First-principles data

| Crystal | Symmetry | Case | Method | Remark | Result |
|---|---|---|---|---|---|
| (010)-oriented monoclinic HfO₂ between two (001)-oriented TiN electrodes with O added at an areal density of 3.7 nm⁻² | - | Ti atom (bonded to 2 O at 1.91 to 2.51 Å and 5 N at 2.11 to 2.40 Å; bonded to the added O; 0.3 Å outside the electrode's outer plane) at interstitial O (2.0 Å into the monoclinic HfO2(010) from the electrode's outer plane) in a stack | r²SCAN ΔSCF | atoms' shifts narrowly missed their lab check; one small model of the interface; includes a wider rearrangement of the stack | ΔEB(Ti 2p) relative to the same atom in the defect-free system 0.43 eV |
| metal-insulator-metal stack of amorphous HfO₂ and amorphous SiO₂ with TiN(001) electrodes (oxygen excess of 1.7 nm⁻²) | - | Ti atom (bonded to 5 N at 2.00 to 2.14 Å and 1 H at 2.22 Å; bonded to the added H; in the electrode's outer plane against the amorphous HfO2) at H on O's site (2.1 Å into the amorphous HfO2 from the electrode's outer plane) in a stack | PBEsol ΔSCF on r²SCAN geometries | atoms' shifts narrowly missed their lab check; one small model of the interface | ΔEB(Ti 2p) relative to the same atom in the defect-free system -0.28 eV; initial-state contribution to the Ti 2p core-level shift relative to the same atom without the defect -0.28 eV; Ti 2p chemical shift due to final-state effects, relative to the same atom in the defect-free system 0.00 eV |
| anatase TiO₂ | I4₁/amd, tetragonal | F_O center, charge +1, atom: Ti with 5 O at 1.87 to 1.94 Å and 1 F at 2.20 Å, 2.2 Å from the defect | PBEsol ΔSCF on r²SCAN geometries | such values missed their lab check, which had only other elements | Ti 2p core-level shift (CLS) referenced to the ideal bulk crystal 0.17 eV |
| TiN(111)/o-Hf₀.₅Zr₀.₅O₂/TiN(111) capacitor with 5.6 excess O atoms/nm² | - | Ti atom (bonded to 7 O at 2.08 to 2.23 Å and 1 Zr at 2.62 Å; 3.1 Å from the defect's centre; 2.5 Å into the orthorhombic Hf0.5Zr0.5O2 from the electrode's outer plane that the polarization points towards) at Al on N's site (in the electrode's outer plane that the polarization points towards) in a stack | PBEsol ΔSCF on r²SCAN geometries | atoms' shifts narrowly missed their lab check; one small model of the interface; the oxide has a head-to-head domain wall; includes a wider rearrangement of the stack; atoms move off their sites | ΔEB(Ti 2p) relative to the same atom in the defect-free system -0.17 eV; initial-state contribution to the Ti 2p core-level shift relative to the same atom without the defect -0.54 eV; Ti 2p chemical shift due to final-state effects, relative to the same atom in the defect-free system 0.37 eV |